- amorphous InGaZnO4, Zn atom (bonded to 5 O; 3.94 Å from the defect) at an O vacancy holding one H (charge -1; as H on metal; the missing O was bonded to 3 In and 1 Ga; nearest metals In at 2.1 Å, In at 2.3 Å, Ga at 2.4 Å, In at 2.6 Å and Ga at 3.7 Å): r²SCAN (remark: not checked against measurements; a learned potential made the glass; metals trap two of the electrons, and in HSE06 such forms are almost never as stable as charge +1; without the cell's charged background, about 0.2 eV higher per unit of positive charge; with the core hole its sign may differ) initial-state Zn 1s core-level binding energy shift relative to the Zn average in the defect-free film -0.21 eV, ΔEB(Zn 1s, initial state) with respect to the same site in the defect-free cell -0.38 eV